Simulation summary

With r²SCAN+D3, we obtain for RbBr·H2O (space group #51) a magnetic moment per atom of 0.00 μB/atom.

With DFT (r2SCAN), we obtain for Na2CoTiO4 (space group #7) a magnetic moment per atom of 0.00 μB/atom.

Calculations on NaCuZrS3 (space group #63) with DFT-PBE yield a magnetic moment per atom of 0.00 μB/atom.

With DFT-PBE, we obtain for BaIr2Ge2 (space group #139) a magnetic moment per atom of 0.00 μB/atom.